According to r2SCAN meta-GGA, PtW (No. 59) has a density of 20.35 g/cm³, a cohesive energy of 6.95 eV/atom and a states at Fermi level of 0.733 per eV per atom.

According to r²SCAN+rVV10, SrCaBe2O4 (Pc) has a density of 4.00 g/cm³ and a cohesive energy of 5.97 eV/atom.

According to r2SCAN meta-GGA, Er3Zn4Si4 (Immm) has a density of 7.42 g/cm³, an energy above competing phases of 5 meV/atom and a states at Fermi level of 0.25 per eV per atom.

At the r²SCAN+D4 level, Au₃AgPt₂ (No. 63) shows a density of 17.97 g/cm³, an energy above competing phases of 108 meV/atom and a states at Fermi level of 0.39 per eV per atom.

According to r2SCAN meta-GGA, Th₂K₂Se₅ (No. 36) has a density of 5.10 g/cm³, an energy above competing phases of 40 meV/atom and a cohesive energy of 4.80 eV/atom.

According to r2SCAN meta-GGA, Pt₂GeSi (No. 4) has a density of 11.94 g/cm³, an energy above competing phases of 185 meV/atom, a cohesive energy of 5.38 eV/atom and a states at Fermi level of 0.37 per eV per atom.

At the r2SCAN meta-GGA level, Pd₃NaSi₂ (No. 74) shows a density of 6.71 g/cm³, an energy above competing phases of -64 meV/atom, a cohesive energy of 4.42 eV/atom and a states at Fermi level of 0.21 per eV per atom. Measurements on Pd3NaSi2 (orthorhombic, Imm2) find a density of 6.68 g/cm³ (directly measured, not X-ray density).

According to r²SCAN+rVV10, VAg₂CsSeS₃ (No. 40) has a density of 4.41 g/cm³, an energy above competing phases of 26 meV/atom and a cohesive energy of 3.79 eV/atom.

At the r2SCAN meta-GGA level, Ir₆Y₂B (No. 225) shows a density of 16.15 g/cm³, an energy above competing phases of -9 meV/atom, a cohesive energy of 7.06 eV/atom and a states at Fermi level of 0.40 per eV per atom.

According to r²SCAN+rVV10, 3R-MoSeS (No. 160) has a density of 5.96 g/cm³, an energy above competing phases of 7 meV/atom and a cohesive energy of 4.77 eV/atom.

According to r2SCAN meta-GGA, VTiCuS₄ (No. 51) has a density of 3.94 g/cm³, an energy above competing phases of -5 meV/atom and a cohesive energy of 4.78 eV/atom.

At the r²SCAN+rVV10 level, Bi₂InZnCs₂ (No. 156) shows a density of 5.90 g/cm³, an energy above competing phases of 79 meV/atom, a cohesive energy of 2.18 eV/atom and a states at Fermi level of 0.27 per eV per atom.

At the r2SCAN meta-GGA level, Mo₃Ti₁₈CsC₁₈O₆ (No. 189) shows a density of 4.98 g/cm³, a cohesive energy of 6.92 eV/atom and a states at Fermi level of 0.201 per eV per atom.

According to r2SCAN meta-GGA, AlCu₅PtRbAs₂ (No. 156) has a density of 7.24 g/cm³, an energy above competing phases of 96 meV/atom, a cohesive energy of 3.80 eV/atom and a states at Fermi level of 0.20 per eV per atom.

According to DFT (PBEsol), MgB₂C₂ (No. 60) has a density of 2.46 g/cm³ and an energy above competing phases of 21 meV/atom.

According to r2SCAN meta-GGA, Ru₂Y₂O₇ pyrochlore has a density of 6.25 g/cm³, an energy above competing phases of -19 meV/atom and a cohesive energy of 6.16 eV/atom.

According to r2SCAN meta-GGA, Sr3SnO5 (Imma) has a density of 5.39 g/cm³, an energy above competing phases of 39 meV/atom and a cohesive energy of 5.22 eV/atom.

According to r2SCAN meta-GGA, MoN2 (P63/mmc) has a density of 7.27 g/cm³, an energy above competing phases of 32 meV/atom and a cohesive energy of 5.48 eV/atom.

At the r²SCAN+U level, LiCuO2 (C2/c) shows a density of 4.67 g/cm³ and an energy above competing phases of 28 meV/atom.

At the r²SCAN+rVV10 level, MgCaP₈ (No. 2) shows a density of 2.44 g/cm³, an energy above competing phases of 30 meV/atom and a cohesive energy of 3.72 eV/atom.

According to r2SCAN meta-GGA, Y2Sc2SnSiO (P4/nmm) has a density of 4.58 g/cm³, an energy above competing phases of 247 meV/atom, a cohesive energy of 5.18 eV/atom and a states at Fermi level of 0.24 per eV per atom.

According to r2SCAN meta-GGA, Al₁₆Gd₁₂La₄O₄₇ (No. 6) has a density of 7.17 g/cm³, an energy above competing phases of 28 meV/atom and a cohesive energy of 6.76 eV/atom.

According to r2SCAN meta-GGA, In₂Ni₄N (No. 141) has a density of 9.09 g/cm³, an energy above competing phases of 70 meV/atom, a cohesive energy of 4.12 eV/atom and a states at Fermi level of 0.32 per eV per atom.

At the r²SCAN+rVV10 level, TaHfSe₄ (No. 10) shows a density of 7.92 g/cm³, an energy above competing phases of 23 meV/atom, a cohesive energy of 5.52 eV/atom and a states at Fermi level of 0.24 per eV per atom.

According to r²SCAN+U, V₁₁SrAs₈O₃₅ (No. 75) has a density of 3.92 g/cm³ and an energy above competing phases of 43 meV/atom.

According to r²SCAN+rVV10, IrPt₃CsTe₂S₆ (No. 164) has a density of 6.28 g/cm³, an energy above competing phases of 35 meV/atom and a cohesive energy of 4.41 eV/atom.

According to r²SCAN+rVV10, AgLi₂I₃ (No. 36) has a density of 4.25 g/cm³ and a cohesive energy of 2.79 eV/atom.

At the r²SCAN+rVV10 level, TaCuO₃ (No. 167) shows a density of 8.90 g/cm³, an energy above competing phases of 76 meV/atom and a cohesive energy of 6.48 eV/atom.

According to r2SCAN meta-GGA, BaPdS (P213) (no spin) has a density of 6.23 g/cm³ and a cohesive energy of 4.37 eV/atom.

According to r2SCAN meta-GGA, NiCu2Au5 (P4/mmm) has a density of 16.00 g/cm³, an energy above competing phases of 32 meV/atom, a cohesive energy of 3.70 eV/atom and a states at Fermi level of 0.38 per eV per atom.

At the r2SCAN meta-GGA level, Nb₃CsO₈ (No. 63) shows a density of 4.55 g/cm³, an energy above competing phases of 4 meV/atom and a cohesive energy of 6.41 eV/atom.

At the r2SCAN meta-GGA level, Pd₃Mg₉Sr (No. 12) shows a density of 3.86 g/cm³, an energy above competing phases of 42 meV/atom, a cohesive energy of 2.63 eV/atom and a states at Fermi level of 0.43 per eV per atom.